When a neutral Ga-on-Ni antisite (next to 6 Al and 2 Ga) in Ni6GaAl5 (Cmmm) (36-atom cell) is calculated with hybrid DFT (HSE06), the density of states within about 0.4 eV of the Fermi level is 0.269 states/eV per atom. When the NbWMo2 (1 1 0) surface (F-43m) (9.0 Å thick) is calculated with DFT (r2SCAN), the mean distance to the nearest neighbour is 2.675 Å, the distance between the film's outermost nuclei is 6.783 Å and the shortest distance between two atoms is 2.652 Å. When ordered GaP0.5Sb0.5 (Pmc21) is calculated with DFT-PBEsol, the volume is 24 Å³ per atom. When the AgAuPdSn (11-20) surface (P3m1) (7.7 Å thick) is calculated with DFT (r2SCAN), the density of states within about 0.2 eV of the Fermi level is 0.366 states/eV per atom. We ran r2SCAN+rVV10 on Cu-site Zn (Zn(Cu)) in RhCuSe4 (P2/m) (1 out of 4) (remark: doubtful: it includes the strain energy of another functional's geometry) and found that its substitution energy is -0.2 eV. When Bi substituting for Sn (site 2 of 2) in Pd15AgSn4 (P4/mmm) (1 in 8) is calculated with DFT (r2SCAN), the lattice constant a is 4.012 Å, the lattice constant c is 19.93 Å, the mean distance from the doped site to its 12 nearest neighbours is 2.867 Å and the change in volume per atom is 0.747 %. When a neutral Nb vacancy in TaNbW6 (P4/mmm) (32-atom cell) is calculated with hybrid DFT (HSE06), the density of states within about 0.4 eV of the Fermi level is 0.429 states/eV per atom. When a thin (110)-oriented layer of ZrO2 (approximately 7 Å thick, with S on the outermost O sites) is calculated with DFT-PBEsol, the ionization potential is 4.1 eV. We ran hybrid DFT (HSE06) on La2Nb2O5S2 (I4/mmm) and found that its density of states within about 0.4 eV of the Fermi level is 0.294 states/eV per atom. We ran DFT (LDA) on a neutral P vacancy (site 3 of 4) in InAl5P4As2 (Pm) (24-atom cell, from the pure elements) (remark: doubtful: it includes the strain energy of another functional's geometry) and found that its formation energy is 2.9 eV. We ran PET-OMat-S (machine-learned potential) on TaTiFe (Imma) and found that its volume is 15 Å³ per atom. When a thin (10-10)-oriented layer of Rb2O (approximately 14 Å thick, with Cs on the outermost Rb sites) is calculated with HSE12s, the electron affinity is 1.3 eV.